DFT results

Task: estimate the transition-state theory on HSE06-D3(BJ)//r²SCAN+rVV10 with a ωB97M-V cluster correction result for the reaction SnH4(g) → SnH3* + H* (dissociative adsorption) at the two atoms of one dimer (bare Si and bare Si) on otherwise chlorine-terminated Si(001)-2×1 surface (2.36 nm² cell) (remark: r2SCAN+rVV10 missed its lab check on barriers).
Answer: log10 of the rate constant of crossing the barrier in s⁻¹ (from the adsorbed state, 400 °C) 11.9, log10 of the rate constant of crossing the barrier in s⁻¹ (from the adsorbed state, 600 °C) 12.0, log10 of the rate constant of crossing the barrier in s⁻¹ (from the adsorbed state, 800 °C) 12.0 and log10 of the rate constant of crossing the barrier in s⁻¹ (from the adsorbed state, 1000 °C) 12.1